{"formula": "Cd2MnZnTe4", "sg": "Cm", "xc": "r²SCAN", "total magnetic moment per atom [μ_B/atom]": 0.62}